First-principles data

Task: estimate the r2SCAN+U result for Ca2V2O7 (C2/m).
Answer: swelling on filling with Li -0.9 %, mean voltage on filling with Li 1.61 V, energy above rivals once filled with Li 72 meV per atom, Li atoms taken up per formula unit 2 and mean binding energy of Li in the voids 1.61 eV

Q: What does r2SCAN+U give for SrNi2(AsO4)2 (R-3)?
A: The swelling on filling with Li is 3.4 %, the mean voltage on filling with Li is 1.53 V, the energy above rivals once filled with Li is 184 meV per atom and the mean binding energy of Li in the voids is 1.53 eV.

Task: estimate the r2SCAN+U result for murdochite-type Ni6MnO8 (Fm-3m).
Answer: swelling on filling with Li 1.0 %, mean voltage on filling with Li 2.67 V, energy above rivals once filled with Li 16 meV per atom and mean binding energy of Li in the voids 2.67 eV

Q: What does r2SCAN+U give for HfV3O9 (Cc)?
A: The swelling on filling with Li is 0.8 %, the mean voltage on filling with Li is 2.33 V, the energy above rivals once filled with Li is 110 meV per atom, the Li atoms taken up per formula unit is 1 and the mean binding energy of Li in the voids is 2.33 eV.

Q: What does r2SCAN+U give for NiAsO3 (P1)?
A: The swelling on filling with Li is 18.1 %, the mean voltage on filling with Li is 1.98 V, the energy above rivals once filled with Li is 140 meV per atom and the mean binding energy of Li in the voids is 1.98 eV.

Q: What does r2SCAN+U give for SrV2O5 (Pmmn)?
A: The swelling on filling with Li is -3.9 %, the mean voltage on filling with Li is 1.38 V, the energy above rivals once filled with Li is 69 meV per atom, the Li atoms taken up per formula unit is 2 and the mean binding energy of Li in the voids is 1.38 eV.

Q: What does r2SCAN+U give for SrV4O9 (P4/n)?
A: The swelling on filling with Li is 4.3 %, the mean voltage on filling with Li is 1.53 V, the energy above rivals once filled with Li is 92 meV per atom, the Li atoms taken up per formula unit is 1 and the mean binding energy of Li in the voids is 1.53 eV.

Task: estimate the r2SCAN+U result for NiUO4 (Imma).
Answer: swelling on filling with Li 3.4 %, mean voltage on filling with Li 2.56 V, energy above rivals once filled with Li 51 meV per atom, Li atoms taken up per formula unit 1 and mean binding energy of Li in the voids 2.56 eV

Task: estimate the r2SCAN+U result for CeNi(BO3)2 (R-3).
Answer: swelling on filling with Li 11.8 %, mean voltage on filling with Li 2.30 V, energy above rivals once filled with Li 74 meV per atom, Li atoms taken up per formula unit 1 and mean binding energy of Li in the voids 2.30 eV

Q: What does r2SCAN+U give for NiMnIn2O6 (P21/c)?
A: The swelling on filling with Li is 18.7 %, the mean voltage on filling with Li is 2.09 V, the energy above rivals once filled with Li is 113 meV per atom, the Li atoms taken up per formula unit is 1 and the mean binding energy of Li in the voids is 2.09 eV.

Q: What does r2SCAN+U give for Mn2Sn3O8 (C2/m)?
A: The swelling on filling with Li is 10.0 %, the mean voltage on filling with Li is 1.46 V, the energy above rivals once filled with Li is 119 meV per atom, the Li atoms taken up per formula unit is 2 and the mean binding energy of Li in the voids is 1.46 eV.

Task: estimate the r2SCAN+U result for Ni9O10 (P-1).
Answer: swelling on filling with Li 0.7 %, mean voltage on filling with Li 3.84 V, energy above rivals once filled with Li 16 meV per atom and mean binding energy of Li in the voids 3.84 eV

Q: What does r2SCAN+U give for SrBiVO5 (P-1)?
A: The swelling on filling with Li is 5.2 %, the mean voltage on filling with Li is 1.08 V, the energy above rivals once filled with Li is 134 meV per atom, the Li atoms taken up per formula unit is 1 and the mean binding energy of Li in the voids is 1.08 eV.